Computed values

r²SCAN+U+rVV10 run on ScCrF5 [Pmma] finished: V/N = 13.7 Å³ per atom
r²SCAN run on K4P2O7 [Cm] finished: V/N = 17.0 Å³ per atom
r²SCAN run on Hg2SnF6 [C2/m] finished: formation energy = -2.13 eV per atom
GGA-PBE run on CaPt2B [P6222] finished: G = 40.6 GPa, elastic modulus (E) = 111 GPa
r²SCAN run on BaCdV2O6 [Fm-3m] finished: theoretical density = 6.46 g cm⁻³, energy above the convex hull of competing phases = 174 meV per atom, E_coh per atom = 5.39 eV per atom, D(EF) = 0.32 per eV per atom
HSE run on CsLiCd2Te3 [Pmm2] finished: calculated smallest direct gap = 1.71 eV
BEEF-vdW run on Be3Ga2B2S9 [P1], compare: mixture finished: formation energy calculated with the BEEF-vdW functional = -0.717 eV per atom, BEEF-vdW ensemble standard deviation of the formation energy = 0.120 eV per atom, uncertainty in the energy above the competing-phase mixture = 24 meV per atom, proportion of ensemble members predicting it to be more stable than the competing-phase mixture = 2 %
r²SCAN run on CsZnAsSe4 [I-4] finished: V/N = 33.8 Å³ per atom
r²SCAN run on KV2O4 [C2/m] (remark: the magnetic order is undecided) finished: total magnetic moment per atom = 0.43 μ_B/atom
HSEsol run on BaAg4Te3 [P4/mmm] finished: V/N = 26.7 Å³ per atom
r²SCAN run on Cs2K3AgAs2 [C2221] finished: r2SCAN high-frequency relative permittivity = 5.70
r²SCAN run on CmIrAl [Pnma] finished: formation energy = -0.92 eV per atom
r²SCAN+rVV10 run on ZrPdSb [Pnma] finished: theoretical density = 9.07 g cm⁻³, energy above the convex hull of competing phases = 7 meV per atom, E_coh per atom = 5.23 eV per atom, D(EF) = 0.40 per eV per atom
DD-r²SCANH with spin-orbit coupling run on K3TlO2 [P-4m2] finished: bandgap difference (lowest direct − fundamental, DD-r2SCANH) = 0.84 eV
r²SCAN+rVV10 run on AcBe2F7 [R-3] finished: formation energy = -3.89 eV per atom
r²SCAN+U run on Li2CoFe3O8 [P-1] finished: V/N = 9.9 Å³ per atom
r²SCAN run on CsKZrF6 [P3m1] finished: total magnetic moment per atom = 0.00 μ_B/atom
r²SCAN+D4 run on PF3 [P63mc] finished: theoretical density = 2.13 g cm⁻³, energy above the convex hull of competing phases = 41 meV per atom
r²SCAN run on cubic CaHfF6 finished: Debye sound velocity = 2.53 km/s, maximum speed of sound in any direction = 6.78 km/s, lowest elastic wave velocity along any direction = 1.55 km/s, characteristic acoustic impedance of the polycrystalline material = 18.5 MRayl, κ_min (Cahill, 300 K) = 0.74 W m-1 K-1
HSE run on BiCl3 [Cmc21] finished: calculated electronic band gap = 3.90 eV
GGA-PBE run on Ba4Fe3PtO12 [Im-3] finished: formation energy = -1.78 eV per atom
r²SCAN run on GdGaAl3 [I4mm] finished: calculated electronic band gap = 0.00 eV
GGA-PBE run on BeF2 [Amm2] finished: formation energy = -3.23 eV per atom; vs experiment: BeF2 (phase not stated): formation enthalpy -1051.9 kJ/mol (298 K)
r²SCAN+rVV10 run on La3BiSe3 [R3c] finished: theoretical density = 7.19 g cm⁻³, energy above the convex hull of competing phases = 12 meV per atom, E_coh per atom = 5.38 eV per atom